| Compound | Space group | Case | Theory | Remark | Result |
|---|---|---|---|---|---|
| monoclinic (P21/c) Hf0.5Zr0.5O2 with Mg on 3.12% of the cation sites and compensating vacancies on 1.56% of the O sites | - | clamped to the polar phase's (111) plane at +3% biaxial strain, in its own lowest orientation, one quasi-random Zr16Hf15MgO63 cell | HSE06 on r²SCAN+rVV10 geometries | not checked against measurements | highest occupied level relative to that of the polar Pca2_1 film, aligned at the anions -0.14 eV; conduction-band-minimum shift from the polar Pca21 film's value, anion-aligned -0.08 eV |
| amorphous SiO<sub>2</sub> with 4.1 OH per nm², carrying the product of O-H* + MoOCl<sub>4</sub> → O-MoOCl<sub>3</sub>* + HCl | - | reaction MoOCl3* + H2 → MoHCl3(OH)*, simulation cell cross-section 1.45 nm² | r²SCAN+rVV10 | not checked against measurements; one patch of a glass that a learned potential made; the slab has a lower form | reaction barrier from the adsorbed state 2.21 eV; transition-state level, with the zero of energy at the separated reactants 2.19 eV; reaction energy with the products still adsorbed, referenced to the separated reactants 1.09 eV |
| gallium monoarsenide | - | Va<sub>Ga</sub> defect, total spin moment of 2 μB in the -1 charge state and 1 μB in the -2 charge state | HISS | this method missed its lab check | ε(-2/-1) − E<sub>v</sub> 0.67 eV; E<sub>c</sub> − ε(-2/-1) 1.04 eV |
| amorphous oxide with a metal composition of In:Ga:Zn = 3:1:2 | - | O atom (bonded to 4 In; 3.14 Å from the defect) at an O vacancy holding two H (charge +2; as one H on metal and a hydroxyl; the missing O was bonded to 2 In, 1 Ga and 1 Zn; nearest metals In at 2.0 Å, In at 2.2 Å, Ga at 2.2 Å, Zn at 2.9 Å and Ga at 3.4 Å) | LAK on r²SCAN geometries | such values missed their lab check; a learned potential made the glass | ¹⁷O quadrupolar coupling constant C_Q -1.56 MHz |
| monoclinic HfO2 | P21/c | Li migration by the interstitial mechanism, path: the lowest for long-range travel within one plane, charge +1 | HSE06 hybrid DFT | not checked against measurements | lowest principal value of the elastic dipole difference, saddle point minus orientation-averaged ground state (positive = expansive) -5.0 eV; middle eigenvalue of ΔP = P<sub>saddle</sub> − ⟨P<sub>ground</sub> state⟩, with ⟨ ⟩ the average over orientations (positive for lattice expansion) 7.3 eV; largest eigenvalue of ΔP<sub>ij</sub> = P<sub>ij</sub>(saddle) − ⟨P<sub>ij</sub>(ground state)⟩ averaged over orientations (positive for lattice expansion) 10.7 eV |
| the gas-phase ion-pair formation e⁻ + Mg(thd)2 → Mg(thd)⁺ + thd⁻ + e⁻ | - | thd: 2,2,6,6-tetramethyl-3,5-heptanedionato | B2GP-PLYP-D3(BJ)//ωB97X-D3(BJ) | not checked against measurements | thermochemical onset at 0 K 8.63 eV |
| reaction Al(Me-amd)(CH3)* → Al(Me-amd)* + CH3* on Ni(111) | - | Me-amd: N,N'-dimethylacetamidinate | harmonic transition-state theory on rev-vdW-DF2 | this method missed its lab check on barriers | log10(k<sub>1</sub>/s⁻¹), forward step, T = 200 °C 10.6; log10(k<sub>1</sub>/s⁻¹), forward step, T = 300 °C 11.4; log10(k<sub>1</sub>/s⁻¹), forward step, T = 400 °C 11.9; log10 of the reverse reaction rate per site in s⁻¹ at unit coverages and 300 °C 8.8 |
| Si(111) slab with H surface coverage of 5.2 atoms per square nanometre, built from the bare (2×2) surface with adatoms and rest atoms | - | removal of one surface atom as SiH4(g), 1.53 nm^2 surface supercell | rev-vdW-DF2//r²SCAN+rVV10 | not checked against measurements; a rebuilt layer, which a real surface needn't reach; an upper bound | E<sub>removal</sub> (easiest site found, any ligands from the surface) 5.17 eV |
| amorphous Si3N4 with 4.3 NH2 and 4.3 NH per nm² | - | SiH2I2 adsorbed, 1.16 nm² cell, gas at 10 Pa | transition-state theory on rev-vdW-DF2//r²SCAN+rVV10 | not checked against measurements; one patch of a glass that a learned potential made; the adsorbed molecule has a nearly broken bond; the slab has a lower form | log₁₀ of the equilibrium fractional surface coverage of the undissociated molecule at 250 °C, reactions excluded -6.0 |
| the gas-phase reaction NHBr2 → NHBr + Br | - | - | PBE0-D3(BJ) | - | N-Br bond length to the leaving ligand in the reactant 1.892 Å; total Wiberg-Mayer bond order to the leaving ligand 0.99; relaxed force constant of the breaking bond 241 N/m; Bader charge of the leaving ligand in the reactant 0.14 e; electronic dissociation energy to unrelaxed fragments 184 kJ/mol |
| gaseous Ge(NH2) | - | name: amidogermanium | ωB97X-D3(BJ) | - | distance between Ge and N 1.815 Å |
| dissociation of adsorbed CH<sub>3</sub>C(CH<sub>2</sub>)NCCHN into adsorbed CH<sub>3</sub>C(CH)NCCHN and H on the Co/Si-terminated CoSi(100) surface | - | - | r²SCAN+rVV10//rev-vdW-DF2 | not checked against measurements; the slab's lower magnetic state isn't used | reaction energy at infinite separation of the adsorbed species 0.60 eV |